Calculated properties

beta-Si3N4 in P63/m, vacancy of Si, charge -1, spin 1/2, about C1 symmetry, nucleus: Si with 4 N at 1.73 to 1.74 Å, 3.92 Å from the atom with the most spin by DD-PBE0 on HSE06 geometries -> Voronoi spin population of the atom 0.003 electrons
initially clean Ni(111) after adsorption of 4.8 H atoms per nm², 0.62 nm² surface cell by r2SCAN+rVV10 -> average Bader charge of added H at an fcc hollow site, bonded to 3 Ni -0.29 e, mean length of the bonds from added H in a face-centred cubic (fcc) hollow to its 3 Ni neighbours 1.696 Å
formation of the N₂⁺ fragment ion via e⁻ + Ir(N₂) → Ir + N₂⁺ + 2e⁻ in the gas phase by CCSD(T)//ωB97X-D3(BJ) (remark: not checked against measurements) -> thermochemical onset at 0 K 16.46 eV
substitutional Hf on the Ta site in amorphous Ru₅₀Ta₅₀, mean across local environments, one per site by PBEsol on r2SCAN geometries (remark: the same calculation in r2SCAN missed its lab check; a learned potential made the glass; only 2 sites gave a value; sites were chosen for an easy hop of the host's atom) -> activation energy of the vacancy hop relative to that of Ta itself (difference in barriers minus vacancy binding) -0.45 eV
rhombohedral YOF, point defect Zr_Y by HSE06 (remark: less sure for a partly filled d or f shell; the carriers may be the host's own; a charge may not be stable; the host's gap may be too narrow; this method missed its lab check) -> E(−/0) - E_VBM 5.99 eV, E_CBM - E(−/0) 0.64 eV
interstitial O₂ molecule in amorphous In-Ga-Zn oxide (In:Ga:Zn = 5:1:6), site next to a void, relaxing at q = 0 to triplet O₂ with one O–In bond of 2.60 Å and no metal bond on the other O by r2SCAN (remark: a learned potential made the glass; not checked against measurements, and a related check on crystals missed; one site in one model) -> E_CBM - E(−/0) 0.41 eV
clean Cu(111) surface after addition of 9.1 F/nm², recoil ejection of CuF from the surface, kick along the outward normal to the group CuF as a whole with ligands that it shared with its neighbours, which has 9 Cu-Cu, 1 Cu-F and 2 F-Cu bonds to the surface and whose Cu lies 1.33 Å below the highest atom, 0.66 nm² cell at 0 K, one trajectory after a recoil of 6.213 eV by r2SCAN molecular dynamics (remark: may be off, as the trajectory didn't conserve energy well) -> rise in potential energy 138.24 fs into the simulation 4.22 eV, rise in potential energy 172.67 fs into the simulation 4.26 eV
gaseous MoOS, name: oxosulfidomolybdenum by CCSD(T)//ωB97X-D3(BJ) (remark: not checked against measurements) -> EA_v 2.04 eV, adiabatic EA 2.36 eV, anion vertical detachment energy 2.58 eV